| formula | symmetry | system | theory | remark | ΔE vs. P63mc order [meV atom⁻¹] |
|---|---|---|---|---|---|
| ordered Sn₀.₅Si₀.₅C | P3m1, No. 156 | 25% unlike-species pairs, P3m1 ordering | r²SCAN | doubtful: it includes the strain energy of another functional's geometry | 18.20 |
| PbSiC2 | P3m1 | P3m1 order with 12% unlike pairs | PET-OMat-S (machine-learned potential) | - | 29.98 |
| ZrSiC₂ | P3m1, No. 156 | 12% unlike-species pairs, P3m1 ordering | GGA-PBEsol | - | -93.39 |
| NbSiC₂ | P3m1, No. 156 | 38% unlike-species pairs, P3m1 ordering | r²SCAN | doubtful: it includes the strain energy of another functional's geometry | -36.25 |
| ordered Hg₀.₅Mg₀.₅Se | P3m1, No. 156 | 25% unlike-species pairs, P3m1 ordering | MS2 | doubtful: it includes the strain energy of another functional's geometry | -2.003 |
| Ga₃PAs₂ | P3m1, No. 156 | 17% unlike-species pairs, P3m1 ordering | GGA-PBEsol | - | 0.006 |
| TaSiC2 | P3m1 | P3m1 order with 12% unlike pairs | RPBE | doubtful: it includes the strain energy of another functional's geometry | -129.6 |